DFT results

intermetallic YPd₂Al₃ [P6/mmm]
functional: r2SCAN
mass density: 6.07 g/cm3
energy above the lowest-energy combination of other phases: -35 meV per atom
cohesive energy of the solid: 4.75 eV atom⁻¹
DOS(EF): 0.37 per eV per atom